Calculated properties

SrPtWO6 in P312, (11-20) surface, 7.9 Å film | GGA-PBEsol (remark: doubtful: a missing or small moment may come from starting with too little spin, or none) | EA 5.6 eV
CuSrAs, (11-20) surface slab, slab thickness of about 8 Å, indexed in the ordered cell, As atoms nearest the surface replaced with P | TM | EA 2.9 eV
(1 0 1) Cs2SeF4Cl2 surface in I4/m, No. 87, 11.6 Å thick film | r²SCAN | EA 2.9 eV
Cs2NaTiF6 in Fm-3m, (110) surface, 12.3 Å film | LDA | EA 2.2 eV
(0 1 0) GaInN2 surface in Pmc21, No. 26, 11.6 Å thick film | r²SCAN+SOC | EA 4.2 eV
(0 1 0) monoclinic wolframite-type WCuO4 surface in P2/c, No. 13, 5.5 Å thick film | HSE (remark: not the ground state) | EA 5.5 eV
(1 0 0) Ga3In2AsSb4 surface in Imm2, No. 44, 8.7 Å thick film | HSE03 | EA 3.8 eV
PtSnS2Se2 in Cm, No. 8, 2D slab, 2-layer-thick film | rVV10 (remark: doubtful) | EA 4.8 eV
(0 1 0) SrS2 surface in C2/c, No. 15, 9.0 Å thick film | optB88-vdW | EA 2.9 eV
(1 0 1) Sc2Sr2BaO6 surface in I4/mmm, No. 139, 4.0 Å thick film | SCAN+rVV10 | EA 1.5 eV
HfTiSnS6 in R3, sheet, 1 layer | r²SCAN+D3(BJ) (remark: doubtful) | EA 5.9 eV
(11-20) LiKS surface in P63/mmc, No. 194, 4.2 Å thick film | GGA-PBEsol | EA 1.5 eV
TlFeBr4 in Pnna, (001) surface, 5.1 Å film | HSE (remark: not the ground state) | EA 4.6 eV
(11-20) TlLaSeTe surface in R3m, No. 160, 11.2 Å thick film | HSE12s+SOC | EA 3.0 eV
(11-20) Zn2Cd3S2Te3 surface in R3m, No. 160, 6.4 Å thick film | HSE | EA 3.5 eV
(1 1 0) SnCu2Tl2Se4 surface in Fmm2, No. 42, 4.0 Å thick film | GGA-PBEsol | EA 4.3 eV
(0 1 0) Zn2PbCs2S4 surface in C2/m, No. 12, 8.1 Å thick film | SG4 | EA 2.2 eV
(1 0 0) Mg2SrO3 surface in Immm, No. 71, 8.3 Å thick film | HSE | EA 1.9 eV
KGeNO in Pca21, (100) surface, 5.7 Å film | HSE | EA 1.5 eV
(1 1 0) chalcopyrite ZnGeN2 surface, 4.8 Å thick film | r²SCAN | EA 4.3 eV
(1 0 0) SnHfGe2O8 surface in Cmmm, No. 65, 9.7 Å thick film | LDA | EA 7.1 eV
Cs2Te3 in Immm, (100) surface, 4.4 Å film | HSE | EA 2.1 eV
Zn3Sb2 in P-1, (100) surface, 8.4 Å film | r²SCAN | EA 3.9 eV
(1 0 0) Cd2SeTe surface in P4/nmm, No. 129, 8.3 Å thick film | r²SCAN | EA 3.7 eV
(1 0 0) AlGaN2 surface in Pna21, No. 33, 8.2 Å thick film | EV93 | EA 2.9 eV
(0 0 1) AlLuO3 perovskite surface, 10.2 Å thick film | r²SCAN | EA 2.4 eV
(0 0 1) NiK2F4 surface in I4/mmm, No. 139, 6.5 Å thick film | r²SCAN+rVV10 (remark: not the ground state) | EA 1.8 eV
(1 0 0) IrF4 surface in Fdd2, No. 43, 9.4 Å thick film | r²SCAN | EA 7.1 eV
(11-20) TiNa2TeO6 surface in R-3, No. 148, 8.1 Å thick film | LDA | EA 5.0 eV
LiCaAs in Pnma, (001) surface, 11.8 Å film | HISS | EA 1.6 eV
cotunnite (PbCl2) in Pnma, (110) surface, 3.6 Å film | mTASK | EA 1.7 eV
(1 1 0) PdRb2Cl3I surface in Amm2, No. 38, 10.3 Å thick film | GGA-PBEsol | EA 3.9 eV